Within HSE06 ΔSCF on r2SCAN+rVV10 geometries, an O atom (in C12H10Co2O6; bonded to C, and to Zr of the surface) of reacted dicobalt hexacarbonyl tert-butylacetylene (rearranged) on hydroxylated monoclinic ZrO2(-111) surface (4.5 bridging OH/nm²) (adsorbed at an areal density of 0.75/nm²) (remark: its lab check passed, but had no case like this; other products may be lower) is found to have a BE(O 1s) relative to E_vac of the surface prior to adsorption (single-line experimental calibration) of 536.13 eV and an EB(O 1s) − EB(substrate O 1s) of 1.50 eV.

A surface O atom (bonded to 4 Hf; 2.9 Å below the adsorbate-free surface's top heavy atom) beside reacted B2H6 (split into BH2 (on Hf and O) and BH4 (on Hf)) on HfO2(001) (monoclinic, clean surface) (adsorbed at an areal density of 0.95/nm²) was studied in r2SCAN ΔSCF on r2SCAN+rVV10 geometries (remark: its lab check passed, but had no case like this; the surface is metastable, as it has a lower form; other products may be lower), where its BE(O 1s) relative to E_vac of the surface prior to adsorption (single-line experimental calibration) equals 535.90 eV, its EB(O 1s) − EB(substrate O 1s) equals -0.14 eV, its O 1s BE shift from the substrate line (initial-state part only) equals -0.15 eV and its core-hole screening contribution to the O 1s BE shift relative to the substrate signal equals 0.01 eV.